Computed values

formula; symmetry; theory; result
CoFe₂MnP₂; Pmc2₁, #26; r²SCAN+SOC; "orbital contribution to the Mn magnetic moment with spins oriented along the a axis 0.019 Bohr magnetons; μ_orb of Mn (spins ∥ c) 0.020 Bohr magnetons"
C₈H₆AgNO₂; P2₁/c, #14; r²SCAN+rVV10 shifted to the HSE06 gap; direct absorption edge (α = 10 μm⁻¹) 4.25 eV
AuLa₄N₂; Cmcm, #63; DFT (r2SCAN); bulk resistivity times mean free path along the axis where the product is largest 83.4 ×10⁻¹⁶ Ω m²
Mn₆OF₁₁; C2, #5; r²SCAN+U; "RMS atomic displacement (Mn, a axis, 298 K) 0.089 angstrom; RMS atomic displacement (Mn, b axis, 298 K) 0.095 angstrom; r.m.s. amplitude of thermal vibration of Mn along the c-axis at T = 298 K 0.095 angstrom; RMS atomic displacement (O, a axis, 298 K) 0.126 angstrom; RMS atomic displacement (O, b axis, 298 K) 0.085 angstrom; r.m.s. amplitude of thermal vibration of O along the c-axis at T = 298 K 0.125 angstrom"